First-principles data

formula  space group  case  method  remark  result
reaction tmeda* → CH3N(CH2)CH2CH2N(CH3)CH3* + H* on Al/Co-terminated CoAl(110)  -  tmeda: tetramethylethylenediamine  RPBE//rev-vdW-DF2  the reactant is unbound in this method, so this means little  activation barrier relative to the adsorbed reactant 0.80 eV
IrAl  Pm3̄m, #221  iridium vacancy (V_Ir)  r2SCAN  -  ΔV_rel, 108-site supercell -5.8 Å3
amorphous InGaZnO4 of low density (5.53 g/cm³)  -  In atom (bonded to 5 O; 3.95 Å from the defect) at interstitial H (charge +1; as a hydroxyl; nearest metals Zn at 2.5 Å, Ga at 2.7 Å, In at 2.8 Å, Zn at 2.9 Å and Zn at 3.0 Å)  r2SCAN  not checked against measurements; a learned potential made the glass; without the cell's charged background, about 0.2 eV higher per unit of positive charge; with the core hole its sign may differ  initial-state In 1s core-level binding energy shift relative to the In average in the defect-free film 0.00 eV; initial-state contribution to the In 1s binding energy shift, referenced to the same atom with no defect present 0.09 eV
indium-doped Si₃Ge (P-4m2) containing 2.5×10²⁰ cm⁻³ of substitutional In_Ge (2.08% of that sublattice)  -  ordered alloy, periodic dopants in charge state q = 0, undoped lattice parameters from r2SCAN, w/o SOC  r2SCAN  not checked against measurements  band velocity at E_F normalised to the undoped value after correction for band folding by the dopant array 0.95; spectral weight of the unfolded band at the Fermi surface 83 %; fraction of the band's weight on indium at the Fermi surface 4.3 %; replaced-atom character of the undoped band at the Fermi surface 0.7 %
amorphous Ga-Zn oxide (Ga:Zn = 1:2)  -  O atom (of those within 4 Å) whose 1s level changes most at an O vacancy (charge 0)  HSE06 ΔSCF on r2SCAN geometries  not checked against measurements; a learned potential made the glass; some sites include a lasting rearrangement of the glass  O 1s ⟨ΔE_b⟩ over 7 sites (zero at the mean O binding energy of the film without defects) -0.03 eV; minimum ΔE_B(O 1s) over 7 sites, referenced to the mean for O in the defect-free film -0.97 eV; O 1s core-level binding energy shift relative to the O average in the defect-free film (maximum over 7 sites) 1.14 eV; 1σ spread of the O 1s core-level binding-energy shift over 7 sites 0.74 eV
second intermediate in the aqueous cleavage of the Si-N bond of Si(NH2)F2-NHSiH3 (a cluster model of silicon nitride) by HF with H3O⁺  -  3 further explicit waters, etchant at 1 mol/L, its parts already together, associative path; at this point: adduct  ωB97M-V/SMD//B3LYP-D4  -  Wiberg bond order (WBO) of the silicon–nitrogen bond to the leaving group 0.75; IAO partial charge of the central Si 1.92 e; leaving N atom charge (IAO) -1.18 e; new-bond Si–O Wiberg index 0.67
ligand substitution in aqueous medium ([WO₂(OH)₂(H₂O)₂] + C₂H₂O₄ ⇄ [WO(C₂O₄)(OH)₂(H₂O)] + 2 H₂O)  -  ligand, in any protonation state: oxalate  ωB97M-V/SMD//B3LYP-D4 with no outer waters  not checked against measurements, and ωB97M-V/SMD's mean absolute error on binding constants is 8.1 log units  log K_eq at 25 °C 4.8; standard molar Gibbs energy of reaction at 25 °C -27.1 kJ/mol
gas-phase oxidative addition of HCl to Rh(CH₂CHCH₂)(CO)₂ to form RhH(CH₂CHCH₂)Cl(CO)₂  -  -  CCSD(T)//ωB97X-D3(BJ)  the same calculation in ωB97M-V missed its lab check on transition metals' reaction enthalpies; the path may end in a higher isomer of the product  298 K reaction enthalpy -23.9 kJ/mol
gaseous Si(OH)3(OEt)  -  name: ethoxytrihydroxysilane  ωB97X-D3(BJ)  -  zero-point energy E_ZP 3.142 eV
gaseous SnCl3(NC4H8)  -  name: trichloro(pyrrolidino)tin  ωB97M-V without VV10//ωB97X-D3(BJ)  not checked against measurements  mean electronic polarisability at zero frequency 19.8 Å3
H-Si(100) surface (2×1, 1 H on each dimer atom)  -  etch step (*Si)2(*SiH)SiH + H(g) → (*Si)2SiH2 + *SiH• (H• breaking the Si-Si dimer bond; biaxially strained by -2%), cell area 1.14 nm²  r2SCAN+rVV10  this method missed its lab check on barriers; for an etchant aimed at that atom, though a free one may go elsewhere; no saddle was found; semilocal DFT tends to lower or remove radicals' barriers  E_act (measured from the beginning of the reaction pathway) 0.00 eV
gas-phase reaction Zr(NiPr2)(OMe)3 → Zr(NHiPr)(OMe)3 + propene  -  -  transition-state theory on CCSD(T)//PBE0-D3(BJ)  not checked against measurements  log10 k∞ (s⁻¹) at 200 °C -17.9; log10 k∞ (s⁻¹) at 300 °C -12.5; log10 k∞ (s⁻¹) at 400 °C -8.7